[r2SCAN+rVV10] OH-terminated amorphous SiO2 (4.1 OH nm⁻²), surface O atom (bonded to Si, and to Hf of the adsorbate; 0.7 Å below the adsorbate-free surface's top heavy atom) beside reacted Hf(OiPr)4 (split into C9H21HfO3 (on O) and C3H7O (on Si)), surface concentration Γ = 0.34 nm⁻² (remark: one small patch, and a learned potential made the glass; the surface is metastable, as it has a lower form; other products may be lower): r(O-Si) = 1.58 angstrom, interatomic distance of the O-Hf bond (substrate to adsorbate) = 2.02 angstrom